At the rev-vdW-DF2 level, atomic F on the N-terminated ε-TaN(10-11) surface (1.2 F atoms/nm², most stable site) shows a largest shift in a host atom's position of 0.15 Å and a host-lattice strain energy of 0.26 eV.
At the rev-vdW-DF2 level, atomic B on the Si-terminated MnP-type RhSi(011) surface (axes b < a < c, 1.3 B atoms/nm², most stable site) shows a largest shift in a host atom's position of 0.41 Å and a host-lattice strain energy of 1.02 eV.